DFT results

- Cd1 S2 Te1 Zn2 (space group P3m1): HISS calculated minimum direct energy gap 1.540 eV